Simulation summary

Crystal; Symmetry; Case; Theory; Remark; Result
chlorinated α-Al2O3(0001), with 5.1 terminal Cl and 5.1 bridging OH per nm²; -; band of the antisymmetric Al-O stretch of OH bonded to three Al (7 modes per cell), 1.4 nm² cell; DFT (PBEsol); "not checked against measurements; rough, from few k-points"; infrared intensity (per cell, summed over both in-plane directions) 1600 km/mol
As-terminated In0.5Ga0.5As(001) capped with Al2O3; -; "Al atom (bonded to 1 F at 1.71 Å and 4 O at 1.82 to 2.05 Å; bonded to the added F; 2.2 Å into the amorphous Al2O3 from the interface) at an As dangling bond (backed by one As, one Ga and one In) with added F (charge -1; spin moment 1 μB; 0.2 Å into the In0.5Ga0.5As from the interface) in a stack"; PBEsol ΔSCF on HSE06 geometries; "atoms' shifts narrowly missed their lab check; one small model of the interface; the alloy is an ordered stand-in; the mean of any spin-split line; the passivant doesn't stay bonded at the defect; the defect has rebonded away from its first site; the frozen core made Al's shifts 12% off in test molecules"; core-level Al 2p binding-energy shift (relative to the mean line inside the amorphous Al2O3 without the defect) -0.84 eV
tetragonal NbAl3 (niobium trialuminide); I4/mmm; D022 structure, in uniaxial strain normal to (100), lateral lattice held; DFT (r2SCAN); -; "true tensile stress (at 1.2% tensile strain) 3.13 GPa; true tensile stress (at 3% tensile strain) 7.49 GPa; true tensile stress (at 6% tensile strain) 13.9 GPa; true tensile stress (at 9% tensile strain) 19.4 GPa; true tensile stress (at 12% tensile strain) 23.9 GPa; true tensile stress (at 15% tensile strain) 27.4 GPa"
ordered Hf0.5Zr0.5O2; Pc; Ti–H defect pair (Ti_Hf–H_i), polar orthorhombic phase, Hf and Zr in alternate (001) planes, charge 0, spin 1/2, about C1 symmetry, nucleus: O with 1 Ti at 2.08 Å, 2 Zr at 2.12 to 2.23 Å and 1 Hf at 2.22 Å, 2.08 Å from the atom with the most spin; r2SCAN on HSE06 geometries; in a test radical the isotropic part was over 25% off the all-electron value; "isotropic ¹⁷O hyperfine coupling a 1.84 MHz; axial ¹⁷O hyperfine coupling b (A∥ = a + 2b) -1.72 MHz"
homogeneous gas reaction in which Pt(CH3)2(CO) oxidatively adds SiH2Cl2 to afford Pt(SiH2Cl)(CH3)2Cl(CO); -; -; ωB97X-D3(BJ); -; "reaction entropy at 298 K and 1 bar -176.7 J/(mol K); zero-point contribution to the reaction enthalpy 7.1 kJ/mol"
Mn substituting for Al at the Σ5 (310)[001] symmetric tilt grain boundary in θ-CuAl2; -; 1.1 solute atoms per nm²; LDA + Landauer transport; "the same calculation in r2SCAN missed its lab check on pure metals' clean boundaries; may include another fault beside the boundary; what a magnetic solute adds depends strongly on the functional; may not be converged"; "specific resistance of one spin channel alone (spin up) 1.05 fΩ m²; specific resistance of one spin channel alone (spin down) 1.16 fΩ m²"
single interstitial Ge atom in a-Zr2Al2O7; -; charge 0, mean over cells' lowest sites; DFT (r2SCAN); a learned potential made the glass; "Bader charge of Ge 0.48 e; net spin moment 0.0 μB"
wurtzite aluminum nitride; -; O–Zr defect pair (O_N–Zr_Al), charge -1, spin 1/2, about Cs symmetry, nucleus: N with 4 Al at 1.89 to 1.92 Å, 3.51 Å from the atom with the most spin, mean of 2 alike; PBEsol on HSE06 geometries; -; "isotropic ¹⁴N hyperfine coupling a 8.59 MHz; axial ¹⁴N hyperfine coupling b (A∥ = a + 2b) 0.65 MHz; quadrupole coupling eQVzz/h of ¹⁴N 0.24 MHz; net spin on the atom (in its Voronoi cell) 0.024 electrons"
pristine Mo(110); -; "Ti atom (in I3Ti; bonded to 3 I, and to 4 Mo of the surface) of reacted TiI4 (split into I3Ti (on Mo) and I (on Mo)), coverage 0.89 per nm²"; RPBE ΔSCF on r2SCAN+rVV10 geometries; "not checked against measurements; other products may be lower; less sure for a transition metal in a compound"; core-level Ti 2p3/2 binding-energy shift (relative to Ti bonded to 4 I in gaseous titanium tetraiodide, after adding the adsorbate-free surface's work function) -4.60 eV
reduced-density amorphous InGaZnO4 (ρ = 4.75 g cm⁻³); -; "In atom (neighbours O at 2.07, 2.15, 2.22, 2.22, 2.24 and 2.25 Å; nearest metal Zn at 2.99 Å; 6.53 Å from the defect) at interstitial H (charge 0; as a hydroxyl; nearest metals Ga at 2.4 Å, Zn at 2.6 Å, In at 2.7 Å, Ga at 3.2 Å and Zn at 3.2 Å)"; HSE06 on r2SCAN geometries; "not checked against measurements; a learned potential made the glass; it may ionize in a larger cell; this method's Ga and In couplings were 30 to 70% too small in two measured radicals; the isotropic part lacks core polarization"; "isotropic ¹¹⁵In hyperfine coupling 98.0 MHz; principal ¹¹⁵In hyperfine value (smallest in size) 97.0 MHz; principal ¹¹⁵In hyperfine value (middle in size) 98.0 MHz; principal ¹¹⁵In hyperfine value (largest in size) 100 MHz"
gaseous Si(vinyl)4; -; name: tetravinylsilane; G0W0@ωB97X-D3(BJ)//ωB97X-D3(BJ); -; "binding energy of occupied level 7 (counted from the highest, with levels of like energy grouped) 15.6 eV; binding energy of occupied level 8 (counted from the highest, with levels of like energy grouped) 16.6 eV; binding energy of occupied level 9 (counted from the highest, with levels of like energy grouped) 18.8 eV; binding energy of occupied level 10 (counted from the highest, with levels of like energy grouped) 19.7 eV"
a-Ga-Zn-O (cation ratio Ga:Zn = 1:2); -; "O atom (bonded to 1 Ga and 3 Zn; 3.77 Å from the defect) at interstitial H (charge +1; as a hydroxyl; nearest metals Zn at 2.5 Å, Ga at 2.5 Å, Zn at 2.6 Å, Zn at 2.9 Å and Zn at 3.1 Å)"; DFT (r2SCAN); "such values missed their lab check; a learned potential made the glass"; "quadrupole coupling C_Q of ¹⁷O -2.39 MHz; field-gradient asymmetry η 0.65"